DFT results

Ba3Au2 [R-3] was studied in GGA-PBEsol, where its ΔHf equals -0.58 eV atom⁻¹.

Within r²SCAN, ZnAl2GeN4 [Pmn21] (remark: no self-trapped carrier was found) is found to have a hole self-trapping energy of 0.00 eV.

Within r²SCAN, BaAuO2 [C2/m] is found to have a bulk modulus K of 82 GPa.

Within r²SCAN, averaged at 300 K, over all directions, AgCuAl2O4 [P-6m2] is found to have a mean hole effective mass mh* of 3.45 m0.